DFT results

With PET-OMat-S (machine-learned potential), we obtain for MgNi2As (magnesium nickel arsenide) (Cmcm) a ΔE_f of -0.3 eV atom⁻¹.

With r²SCAN+D3(BJ), we obtain for boron substituting for germanium (next to 2 S and 4 Se) in Sn2Ge2SSe7 (Pm) (1 in 4) a substitution energy E_sub of 1.0 eV.

Calculations on the (100) facet of WSi (tungsten silicide) (P4/nmm) (11.0 Å film) with HISS (remark: doubtful: it includes the strain energy of another functional's geometry) yield a surface energy per unit area of 3.6 J m-2.

Calculations on La2WO6 (lanthanum tungsten oxide) (P21/c) with DFT (PBEsol) yield a bulk elastic modulus of 58 GPa.

Calculations on TaNb5W4Mo4 intermetallic (Amm2) with HISS (remark: doubtful: it includes the strain energy of another functional's geometry) yield an energy relative to the composition-weighted average of Ta3W2Mo2 and Nb3W2Mo2 in their Fmmm forms of 0.481 meV atom⁻¹.

With MACE-MPA-0 (machine-learned potential), we obtain for nickel substituting for platinum (site 4 of 4) in La7RuPt4 intermetallic (Cm) (1 in 12) a substitution energy E_sub of 1.8 eV.

In the lab, BN (P63/mmc) shows a band gap of 5.9 eV (hexagonal). With DD-r²SCANH, we obtain for hexagonal boron nitride a computed largest eigenvalue gap in the neighborhood of the Fermi level of 6.692 eV and a computed energy gap between occupied and unoccupied states of 6.692 eV.

With DFT (PBEsol), we obtain for a neutral lithium vacancy in LiH2AsOF6 (Imma) (44-atom cell) a net μ_spin per cell of 1 Bohr magnetons.

Calculations on Cd2HgSeTe2 (Cm) with HSE06 hybrid DFT yield a computed lowest direct bandgap of 0.827 eV.

Calculations on silicon substituting for indium in MgLaZnIn2 intermetallic (I-4m2) (1 in 10) with HSE06 hybrid DFT yield an electronic DOS in a window of about ±0.4 eV centered on the Fermi energy of 0.260 states/eV per atom.

Calculations on Ti2MoWAg6Al6 (Fmmm) with PET-OMAD-S (machine-learned potential) yield a G_VRH of 35.56 GPa, a Young's modulus E in the Hill approximation of 97.65 GPa, a highest Γ-point phonon frequency of the simulation cell of 331.3 1/cm, an energy relative to the composition-weighted average of TiMoAg3Al3 and TiWAg3Al3 in their Pmmm forms of -0.458 meV atom⁻¹, an isotropic Poisson ratio (VRH) of 0.373 and a speed of sound (longitudinal, polycrystalline) of 4.773 km/s.

Calculations on the (010) facet of SrMg2O3 (strontium magnesium oxide) (Immm) (4.1 Å film) with HSE06 hybrid DFT yield a computed band gap E_g of 4.4 eV.

With DFT (PBEsol), we obtain for HfZrSe4 (hafnium zirconium selenide) (Pc) a V/N of 22 Å³ per atom.

With HSE06 hybrid DFT, we obtain for a Be2SnGeP4(100) slab (I-4) (13.2 Å film) (remark: doubtful: it includes the strain energy of another functional's geometry) a surface energy per unit area of 1.2 J m-2.

With r2SCAN meta-GGA, we obtain for oxygen substituting for chlorine in RbGeF2Cl (P21/m) (1 in 6) a mean nearest-neighbor distance d_NN of the dopant site of 1.780 Å and a relative change in volume per atom of -3.554 %.

With MACE-MPA-0 (machine-learned potential), we obtain for a neutral titanium vacancy in Ti2TaAl3 intermetallic (Cmmm) (36-atom cell, from the pure elements) a ΔE_f of 2.0 eV.

With HSE06 hybrid DFT, we obtain for Se substituting for O (next to 1 Ge and 1 Hf) in Sr3HfGe2O9 (P-3m1) (1 in 27) (remark: doubtful) a substitution energy E_sub of 5.7 eV.

Calculations on neutral oxygen at an interstitial site in Pt5Cu intermetallic (P4/mmm) (24-atom cell, Pt-rich) with MACE-MPA-0 (machine-learned potential) yield a ΔE_f of 1.3 eV.

With DFT (PBEsol), we obtain for a neutral Se vacancy (site 2 of 5) in Pb2Cd6Se5Te3 (P1) (32-atom cell, from the pure elements) a ΔE_f of 2.4 eV.

With PET-MAD-S 1.6 (machine-learned potential), we obtain for NbCu2 intermetallic (P63/mmc) an elastic stiffness constant C44 of 71.38 GPa, an isotropic Poisson ratio (VRH) of 0.325, a speed of sound (longitudinal, polycrystalline) of 5.655 km/s, a transverse sound velocity v_t of the polycrystalline aggregate of 2.878 km/s and a Debye temperature from elastic constants of 402.2 K.

With r2SCAN meta-GGA, we obtain for La2Rh2In3 (C2/m) an electronic DOS in a window of about ±0.4 eV centered on the Fermi energy of 0.606 states/eV per atom.

With r2SCAN meta-GGA, we obtain for ScPt2Zn3 intermetallic (P6/mmm) an a of 5.108 Å and a c-axis length of 4.276 Å.

With SevenNet-l3i5 (machine-learned potential), we obtain for AgBC4N4 (P-43m) a V/N of 19 Å³ per atom.

Calculations on a neutral strontium-on-barium antisite defect (next to 1 Ba, 12 Mg and 3 Sr) in Ba3SrMg8 intermetallic (P3m1) (36-atom cell) with HISS yield an electronic DOS in a window of about ±0.4 eV centered on the Fermi energy of 0.654 states/eV per atom.

With r2SCAN meta-GGA, we obtain for the (100) surface of Pd2InSb (P21/c) (7.9 Å film) a surface energy per unit area of 1.1 J m-2.

Calculations on bismuth substituting for magnesium in MgPb2SnS4 (magnesium lead tin sulfide) (P-1) (1 in 4) with r²SCAN+SOC yield a computed largest eigenvalue gap in the neighborhood of the Fermi level of 0.302 eV and a computed energy gap between occupied and unoccupied states of 0.000 eV.

With HSE03, we obtain for the (100) facet of Ga6Sn intermetallic (P4/nbm) (8.6 Å film) a computed band gap E_g of 0.0 eV.

Calculations on the (10-10) facet of MgYAu2 intermetallic (P63/mmc) (4.0 Å film) with HSE06 hybrid DFT (remark: doubtful: it includes the strain energy of another functional's geometry) yield a surface energy per unit area of 1.4 J m-2.

Calculations on NbCu2Al intermetallic (P4/mmm) with r2SCAN meta-GGA yield an a of 2.840 Å, a c-axis length of 6.847 Å, a theoretical density of 7.426 g/cc, a mean nearest-neighbour (NN) spacing of 2.580 Å and an average distance between Al and its 12 nearest neighbours of 2.624 Å.

Calculations on Sc3Ir2Co (P-3m1) with WC yield an electronic DOS in a window of about ±0.4 eV centered on the Fermi energy of 0.357 states/eV per atom and a maximum site-projected spin moment of 0.497 Bohr magnetons.

With r²SCAN+D3(BJ), we obtain for the (001) facet of Ti2Sn intermetallic (Cmcm) (11.1 Å film) an electronic DOS in a window of about ±0.2 eV centered on the Fermi energy of 1.343 states/eV per atom.

Calculations on KNaPdSe2 (potassium sodium palladium selenide) (Cmc21) with DFT (PBEsol) yield a computed band gap E_g of 0.9 eV.